DFT results

compound & symmetry & case & theory & result \\
\hline
ordered GaP0.2As0.4Sb0.4 & R3m & - & r2SCAN & lowest optical phonon frequency at Γ (imaginary shown as negative) 38.08 cm⁻¹; κl,avg (300 K) 19.71 W m-1 K-1; in-plane (⊥ c) lattice thermal conductivity at room temperature 22.64 W m-1 K-1; direction-averaged lattice contribution to the thermal conductivity at room temperature with every element isotopically pure 20.16 W m-1 K-1 \\
ordered Hg0.5Zn0.5O & I-42d & - & PBEsol & lowest optical phonon frequency at Γ (imaginary shown as negative) 20.15 cm⁻¹ \\
YLuAgO2 & I4mm & - & PBEsol & lowest optical phonon frequency at Γ (imaginary shown as negative) 69.44 cm⁻¹ \\
cubic boron nitride & - & +3.6% uniaxial strain along [001], other dimensions held & PET-OMAD-S (machine-learned potential) & lowest optical phonon frequency at Γ (imaginary shown as negative) 973.6 cm⁻¹ \\
iridium & R-3m & - & PBEsol & lowest optical phonon frequency at Γ (imaginary shown as negative) 102.9 cm⁻¹ \\
Lu2AsBi & R-3m & - & HSE06 & lowest optical phonon frequency at Γ (imaginary shown as negative) 83.73 cm⁻¹ \\
sodium calcium chloride (Na2CaCl4) & Cmmm & - & PBEsol & lowest optical phonon frequency at Γ (imaginary shown as negative) 61.48 cm⁻¹; ε∞ (isotropic average) 2.544; long-wavelength index of refraction (isotropic average) 1.595 \\
Nb-Zn compound Nb5Zn & P-62m & on the lattice of Zr5Zn & HSE06 & lowest optical phonon frequency at Γ (imaginary shown as negative) -84.96 cm⁻¹ \\